Simulation summary

## BaGeSi3O9 (P-6c2)
GW (G₀W₀@r2SCAN) results
theoretical minimum direct band gap: 7.59 eV
spectral weight of the quasiparticle peak at the VBM: 0.80
Z factor at the conduction band edge: 0.87
theoretical band gap in the presence of spin-orbit coupling: 7.36 eV
theoretical Eg^dir (with SOC): 7.59 eV

## Hf5Ru4Pd (P4/mmm)
r²SCAN results
ρλ product along the least favorable axis: 16.7 ×10⁻¹⁶ Ω m²

## AuIBr3 (P1)
r2SCAN+rVV10 results
ħω_p: 0.35 eV
r.m.s. Fermi speed: 1.54 ×10⁵ m/s
ρ0 × λ: 727 ×10⁻¹⁶ Ω m²
lowest plasma frequency ωp: 0.21 eV
Drude plasma energy (maximum over directions): 0.49 eV
resistivity–mean free path product along the best axis: 450 ×10⁻¹⁶ Ω m²

## InZn4Au3Sr2 (P-4m2)
r²SCAN results
electron occupation of the 5p subshell per indium atom: 3.1
occupied In 5p band centre relative to EF: -2.66 eV

## K3PuO4(OH)2·2H2O (P21/c)
r²SCAN results
volume magnetization μ0M: 0.054 T

## GaAg8Mg2 (C2/m)
r²SCAN results
energy width ΔE of the hyperbolic window: 0.00 eV
average imaginary part of the interband relative permittivity (800–2500 nm): 37

## Ni(CH3O2N2)2·2H2O (C2/c)
r2SCAN+U+rVV10 results
m*h (13° off [101]): 39 m0

## Ga3Mg5Sr2 (Cmc2_1)
r²SCAN results
nearest-neighbour Mg–Ga distance: 2.77 Å
nearest-neighbour Sr–Ga distance: 3.23 Å

## CsHF3 (P2_1/c)
r2SCAN shifted to the HSE06 gap results
lowest photon energy with direct absorption coefficient α_dir ≥ 1 μm⁻¹: 4.19 eV
theoretical absorption onset relative to the band gap: 0.02 eV
lowest photon energy with direct absorption coefficient α_dir ≥ 10 μm⁻¹: 4.19 eV
linear absorption coefficient (direct transitions, 589 nm): 0.00 per μm
theoretical maximum power conversion efficiency of a 0.5 μm thick solar cell from direct absorption: 0.0 %

## V2TaRbO8 (Pnma)
r²SCAN results
electron effective mass for density of states calculations: 7.2 m0
effective DOS Nc (T = 300 K): 4.9e+20 per cm³
gap to the next-higher conduction band: 0.00 eV
mh: 11 m0
hole DOS mass mdh: 16 m0
Nv at room temperature: 1.7e+21 per cm³

## SnAu2Ba5 (I4/mcm)
r²SCAN results
minimum Au–Au interatomic distance: 3.08 Å
nearest-neighbour Ba–Au distance: 3.45 Å
nearest-neighbour Ba–Sn distance: 3.74 Å

## Mg2BaGe (P4/nmm)
r²SCAN results
interband imaginary permittivity ε″ at 3 eV: 14
interband imaginary permittivity ε″ at 5 eV: 4.8

## ZnCu2Mg2 (C2/c)
r²SCAN results
ρλ product along the least favorable axis: 14.8 ×10⁻¹⁶ Ω m²

## GaBa3Se4Cl (Pnma)
r2SCAN+rVV10 results
electron effective mass for density of states calculations: 0.75 m0
effective DOS Nc (T = 300 K): 1.6e+19 per cm³
gap to the next-higher conduction band: 0.02 eV
mh: 1.5 m0
hole DOS mass mdh: 2.5 m0
Nv at room temperature: 1e+20 per cm³

## C8H13ClN4O3 (C2)
r2SCAN+rVV10 results
mh* (10° from c): 19 m0
hole eff. mass (10° from bc-plane normal): 26 m0

## Sr3MnHf2O9 (P-3m1)
HSE06 results
theoretical minimum direct band gap: 4.03 eV
theoretical band gap in the presence of spin-orbit coupling: 3.98 eV

## GaLaCa (P6_3/mmc)
r²SCAN results
La quadrupolar coupling constant CQ (absolute value): 27.7 MHz
highest La NQR frequency: 5.93 MHz
zz component of the Ga electric-field-gradient tensor in its principal axis system: -0.04 ×10²¹ V/m²

## RhZnY2O6 (P2_1/c)
r²SCAN results
compression modulus: 184 GPa

## HgAg2O4 (I4_1/a)
r²SCAN results
average electron effective mass: 2.70 m0

## YbCs2Br4 (I4/mmm)
r2SCAN+rVV10 shifted to the HSE06 gap results
long-wavelength index of refraction: 1.68
electronic dielectric constant: 2.81
589 nm refractive index: 1.71
long-wavelength Δn: 0.014
Δn at 589 nm: 0.024
Abbe no.: 22

## TiGeSb (P4/nmm)
r²SCAN results
lightness (L*): 78
a* (CIELAB colour): 0.00
CIE b*: -1
chroma C*: 1

## BiNi2La5 (I4/mcm)
r²SCAN results
volume magnetization μ0M: 0.034 T
spin polarization at EF: 1 %

## Hf2Sr2BaO7 (I4/mmm)
r²SCAN results
compression modulus: 145 GPa

## C22H24Eu2O16 (P-1)
r2SCAN+rVV10 results
average Eu Bader charge: 2.23 e
average H Bader charge: 0.25 e
average C Bader charge: 0.45 e
average O Bader charge: -1.27 e